DFT results

PBEsol ΔSCF on HSE06 geometries predicts that a Y atom (bonded to 5 O at 2.14 to 2.32 Å; 2.1 Å into the amorphous Y2O3 from the interface) in a stack of amorphous Y2O3 on amorphous SiO2 (remark: atoms' shifts narrowly missed their lab check; one small model of the interface) has an Y 3d XPS peak shift towards higher binding energy from the average position inside the amorphous Y2O3 of 0.46 eV, an Y 3d binding energy shift without final-state screening, measured from the average line inside the amorphous Y2O3 of 0.35 eV and a final-state term of ΔE_B(Y 3d) relative to the mean line inside the a-Y2O3 of 0.11 eV.